* Ta2CN (P-6m2, no. 187), (11-20) surface, 7.4 Å film: BEEF-vdW (remark: doubtful: it includes the strain energy of another functional's geometry) surface energy σ 2.90 J m-2
* Y2Sc2CSn2 (I4/mmm, no. 139), (001) surface, 15.5 Å film: HSE06 hybrid DFT (remark: doubtful: the run may have ended in a false, metastable or unconverged electronic or spin state) calculated band-gap energy 0.29 eV
* Cd2P2O7 (P-1), neutral O vacancy (site 1 of 7), 44-atom cell: r2SCAN meta-GGA mean outward NN displacement Δr around the defect -0.237 angstrom, maximum host-atom displacement 0.327 angstrom
* Ni2AgAl3 (P4/mmm, no. 123), (110) surface, 6.1 Å film: r²SCAN+rVV10 surface energy σ 1.68 J m-2
* TlSe-type TlInTe2 (I4/mcm, no. 140), (101) surface, 5.4 Å film: PET-OMat-S (machine-learned potential) surface energy σ 0.09 J m-2
* Pt3TeS2Se3 (Cm, no. 8), V_S⁰ (site 2 of 2), 27-atom cell, from the pure elements: rVV10 energy of formation 1.59 eV
* YSc2N3 (P-3m1, no. 164), V_N⁰ (next to 6 Sc), 24-atom cell: r2SCAN meta-GGA mean outward NN displacement Δr around the defect 0.073 angstrom, maximum host-atom displacement 0.073 angstrom
* MoCu5 (P4/mmm, no. 123), (110) surface, 9.0 Å film: HSE06 hybrid DFT (remark: doubtful: it includes the strain energy of another functional's geometry) surface energy σ 1.74 J m-2
* Rb2Hg4ScAlTe8 (P222, no. 16): DFT (PBEsol) average volume per atom 36.5 Å3/atom
* TiNi3Zn2 (P4/mmm): DFT (PBEsol) mean density of states in a window of roughly ±0.2 eV centred on E_F 0.661 states/eV per atom
* Y3RhPd2InSn2 (Amm2, no. 38): r²SCAN+SOC mean density of states in a window of roughly ±0.2 eV centred on E_F 0.482 states/eV per atom
* CaZrIr2 (P4/mmm, no. 123), (110) surface, 9.1 Å film: DFT (PBEsol) (remark: doubtful) mean density of states in a window of roughly ±0.2 eV centred on E_F 0.865 states/eV per atom